Calculated properties

* CuLa₂LiO₂S₂ (P4̄m2, tetragonal): PBEsol elastic constant C13 56.34 GPa, elastic constant C33 106.9 GPa, elastic constant C44 42.12 GPa, Poisson's ratio (Hill average) 0.267, longitudinal speed of sound in a polycrystal 5.099 km/s, transverse speed of sound in a polycrystal 2.877 km/s
* AlMoTi₂ (P4/mmm, tetragonal): r2SCAN elastic constant C13 97.00 GPa, elastic constant C33 216.2 GPa, elastic constant C44 55.17 GPa, Poisson's ratio (Hill average) 0.311, longitudinal speed of sound in a polycrystal 6.352 km/s, transverse speed of sound in a polycrystal 3.328 km/s
* TlLiHgTe2 (I-4m2): AM05 elastic constant C13 19.59 GPa, elastic constant C33 53.50 GPa, elastic constant C44 4.37 GPa, Poisson's ratio (Hill average) 0.363
* Tl₃Co₂Mn (P4/mmm, tetragonal): PBEsol elastic constant C13 80.17 GPa, elastic constant C33 116.0 GPa, elastic constant C44 38.33 GPa, largest spin moment on one atom 3.487 μB, Poisson's ratio (Hill average) 0.350, longitudinal speed of sound in a polycrystal 3.195 km/s
* Sr2NaO2I (R-3m): PBEsol elastic constant C13 23.75 GPa, elastic constant C33 88.56 GPa, elastic constant C44 2.45 GPa, Poisson's ratio (Hill average) 0.392
* MgHgBeS3 (P3m1): PBEsol elastic constant C13 49.14 GPa, elastic constant C33 144.9 GPa, elastic constant C44 11.44 GPa, Poisson's ratio (Hill average) 0.376, longitudinal speed of sound in a polycrystal 4.449 km/s, transverse speed of sound in a polycrystal 1.986 km/s
* MnZnGe (P4/nmm, tetragonal): PBEsol (remark: not the ground state) elastic constant C13 75.18 GPa, elastic constant C33 251.0 GPa, elastic constant C44 36.68 GPa, largest spin moment on one atom 1.931 μB, Poisson's ratio (Hill average) 0.308, longitudinal speed of sound in a polycrystal 5.027 km/s
* ZrTe2 (R-3m): r²SCAN+D3(BJ) elastic constant C13 8.94 GPa, elastic constant C33 34.44 GPa, elastic constant C44 4.64 GPa, Poisson's ratio (Hill average) 0.280